First-principles data

Calculations on the (100) surface of AuSn4Sb2 [C2/m] (11.9 Å film) with v2-sregTM yield a work function φ of 4.09 eV. With r2SCAN, we obtain for a Si dopant on a N site (Si_N) in SrNbNO2 [No. 99] (on 1 of 8 sublattice sites) an a-axis lattice constant of 3.953 Å, a unit cell dimension c of 4.632 Å, a mean nearest-neighbor distance d_NN of the dopant site of 2.327 Å and a relative change in mean atomic volume of 3.103 %.